Calculated properties

Calculations on Ru2LuSi2 [I4/mmm, No. 139] (after r2SCAN structural relaxation) with r²SCAN + Boltzmann transport with a constant mean free path (remark: this method missed its lab check) yield an ordinary Hall coefficient for B ∥ a and ω_cτ ≪ 1 at 295 K (R_H < 0 for electrons) of 1.86 ×10⁻¹⁰ m³/C, a weak-field ordinary Hall constant at 295 K for a c-axis field (positive if hole-like) of 0.985 ×10⁻¹⁰ m³/C and an ordinary Hall coefficient R_0 in the weak-field limit at 295 K, averaged over directions (negative for electron-like carriers) of 1.57 ×10⁻¹⁰ m³/C.
Calculations on a surface O atom (bonded to Ga, and to C of the adsorbate; 0.1 Å above the adsorbate-free surface's top heavy atom) beside intact adsorbed hexafluorobutadiene on clean amorphous InGaZnO4 (surface coverage 0.86 nm⁻²) with r²SCAN ΔSCF on r²SCAN+rVV10 geometries (remark: its lab check passed, but had no case like this; one small patch, and a learned potential made the glass; a bond of the surface opens) yield an O 1s core-electron binding energy (CEBE) from the adsorbate-free substrate's vacuum level on a scale anchored to one measured line of 537.84 eV, an E_B(O 1s) − E_B(substrate O 1s) of 1.80 eV, an initial-state O 1s chemical shift referenced to the substrate signal of 0.45 eV and a final-state contribution to the O 1s core-level shift relative to the substrate peak of 1.35 eV.
With one-shot HSE06 on r²SCAN+rVV10 orbitals and geometries, we obtain for a free-standing (001) film of 4 cation layers cut from antipolar orthorhombic (Pbca) HfO2 (indexed on a 10.0 × 5.2 × 5.0 Å cell, bare) (remark: not checked against measurements) a surface energy per unit area (mean of both faces) of 1.75 J/m², an E_rel (reference: bulk monoclinic P21/c) of 766.2 meV per cation and an E(parent bulk) − E(monoclinic P21/c bulk) of 56.9 meV per cation.
Calculations on the etch step (*O)Si(CH3)3 + H2O(g) → *OH + Si(CH3)3(OH)(g) (H2O breaking the last Si-O back bond) on α-cristobalite SiO2(101) at a single-silanol coverage of 4.9 groups/nm² (periodic slab with a lateral area of 1.63 nm²) with transition-state theory on RPBE//r²SCAN+rVV10 (remark: r2SCAN+rVV10 missed its lab check on barriers) yield a common logarithm of the rate in s⁻¹ per empty site for crossing the barrier from the gas at 1 Torr and 25 °C of -24.7, a common logarithm of the rate in s⁻¹ per empty site for crossing the barrier from the gas at 1 Torr and 250 °C of -13.7 and a common logarithm of the rate in s⁻¹ per empty site for crossing the barrier from the gas at 1 Torr and 600 °C of -7.7.
With DFT (PBEsol), we obtain for C at the coincidence interface between Ru(0001) and β-Si3N4(0001) (solute coverage 1 atom per 1.58 nm², 25:3 coincidence cell, 30° rotation, Si3N4 strained 2.6% and 2.6%) (remark: the same calculation in r2SCAN missed its lab check; an idealized interface, with no sites tried inside the Si3N4; includes a transfer of charge that parted faces wouldn't have) a solute-induced change in the work of separation per solute atom in the Rice-Wang model, solute on the Si3N4 side after fracture (negative = embrittling) of 0.97 eV.
With hybrid DFT (HSE06), we obtain for C_O in monoclinic ZrO2 (charge state +2, S = 1, O site with 3 Zr neighbors at 2.09 Å on average, approximate C1 symmetry) (remark: this charge is never the stable one; the ground state is unsure) a total net spin on carbon atoms of 1.21 electrons, a total net spin on oxygen atoms of 0.51 electrons and a total net spin on zirconium atoms of 0.28 electrons.
With r²SCAN+rVV10, we obtain for a full inhibitor layer of methanethiol (bound by MeSH → CH3S* + ½ H2) on bare W(110) (1.48 nm² cell, 8.1 molecules per nm²) (remark: its electronic state is in doubt) a maximum opening diameter after the weakest-bound molecule is lost of 1.8 Å, a vdW surface coverage fraction of 0.99, a diameter of the largest pinhole in the layer of 0.6 Å and a mean height of the topmost atoms of the molecules above the surface of 4.1 Å.
With LAK on r²SCAN geometries, we obtain for a Ga atom (bonded to 5 O; 2.79 Å from the defect) at interstitial H (charge +1; as a hydroxyl; nearest metals In at 2.6 Å, Ga at 2.6 Å, In at 2.7 Å, Ga at 2.8 Å and In at 2.8 Å) in amorphous InGaZnO_x (In/Ga/Zn molar ratio 2/1/1) (remark: such values missed their lab check; a learned potential made the glass) a ⁷¹Ga quadrupole coupling constant (C_Q) of 11.9 MHz.
With r²SCAN+rVV10//rev-vdW-DF2, we obtain for the reaction Ta(HN(CH3)2)(N(CH3)2)2N* → Ta(N(CH3)2)2N* + HN(CH3)2* on N-terminated ε-TaN(10-11) (remark: this method puts whole depositions too far uphill) an energy change of the surface reaction, each species adsorbed on its own of -1.36 eV.
Calculations on ZrO2:(Mg,Ta) in the polar Pca2₁ phase, on 3.12% and 6.25% of cation sites respectively (stress-free, Zr29Ta2MgO64 SQS supercell, one configuration) with DFT (LDA) (remark: not checked against measurements) yield an a-axis lattice constant of 5.203 Å, a lattice constant b of 5.000 Å and a c-axis length of 5.020 Å.
With CCSD(T)//ωB97X-D3(BJ), we obtain for the dissociative (e,2e) reaction of gas-phase SiCl2Br leading to neutral SiCl2 and the Br⁺ ion (remark: not checked against measurements) a 0 K thermochemical threshold energy of 13.74 eV.
With transition-state theory on r²SCAN+rVV10, we obtain for MoO2Cl2 adsorbed on a full inhibitor layer of pyridine (bound by pyridine → C5H4N* + ½ H2; 4.5 per nm²) on bare TiN(100) (1.78 nm² cell, gas at 10 Pa) (remark: not checked against measurements; the adsorbed precursor is ionized, so this holds only at about one per cell; with estimated vibrations) a log10(equilibrium coverage) of the molecularly adsorbed species at 400 °C, as a fraction of sites and with reactions neglected of -4.3.